Q: What does r²SCAN give for Pd₄TiZn₅ (P4/mmm)?
A: The cell volume per atom is 14.2 Å3/atom.

Task: estimate the r²SCAN result for AlCuF₅ (Immm).
Answer: cell volume per atom 11.3 Å3/atom